Computed values

an optimally tuned hybrid (PBE-based, with a spin-orbit correction) run on half-Heusler ThPtSn finished: computed E_g,dir − E_g,fund (OT hybrid functional) = 0.18 eV
an optimally tuned hybrid (PBE-based, with a spin-orbit correction) run on Mg3WN4 in Pmn21 finished: computed E_g,dir − E_g,fund (OT hybrid functional) = 0.11 eV